HSE06 on r2SCAN geometries predicts that an O atom (bonded to 3 In; 2.69 Å from the defect) at an O vacancy holding one H (charge -1; as H on metal; the missing O was bonded to 1 In, 1 Ga and 2 Zn; nearest metals Zn at 1.6 Å, Ga at 1.7 Å, Zn at 2.0 Å, In at 2.6 Å and Zn at 3.2 Å) in a-In–Ga–Zn–O with cation ratio In:Ga:Zn = 4:2:3 (remark: such values missed their lab check; a learned potential made the glass; it may ionize in a larger cell; metals trap two of the electrons, and in HSE06 such forms are almost never as stable as charge +1) has a nuclear quadrupole coupling constant C_Q of ¹⁷O of 6.11 MHz.

r2SCAN with semicore states predicts that an O atom (bonded to 3 In and 1 Zn at 2.10 to 2.28 Å) in amorphous In-Zn mixed oxide with a molar In-to-Zn ratio of 2:1 (quenched structure 5, no defects) (remark: such values missed their lab check; a learned potential made the glass; the sign means little, as η is near 1) has a nuclear quadrupole coupling constant C_Q of ¹⁷O of -2.03 MHz.

LAK on r2SCAN geometries predicts that an O atom (bonded to 4 In at 2.16 to 2.31 Å) in amorphous In-Ga mixed oxide with a molar In-to-Ga ratio of 2:1 (quenched structure 3, no defects) (remark: such values missed their lab check; a learned potential made the glass) has a nuclear quadrupole coupling constant C_Q of ¹⁷O of -2.42 MHz.

r2SCAN gives an O atom (of a hydroxyl; neighbours In at 2.26 Å (which has 5 O), In at 2.27 Å (6 O), In at 2.37 Å (6 O); H at 0.978 Å; 0.98 Å from the defect) at interstitial H (charge +1; as a hydroxyl; nearest metals In at 2.6 Å, In at 2.7 Å, In at 2.7 Å, In at 2.8 Å and In at 2.9 Å) in amorphous In-Zn mixed oxide with a molar In-to-Zn ratio of 1:1 (remark: such values missed their lab check; a learned potential made the glass) a nuclear quadrupole coupling constant C_Q of ¹⁷O of -5.44 MHz and an asymmetry parameter η of the electric field gradient tensor of 0.44.